Simulation summary

Crystal	Space group	Case	Functional	Energy difference ΔE with respect to the unstrained lattice [meV/atom]	Average in-plane normal stress (+ tensile, − compressive) [GPa]
Bi2TiFeO6	No. 38	-4.5% biaxial strain in the (001) plane	MACE-MPA-0 (machine-learned potential)	36.14	-8.087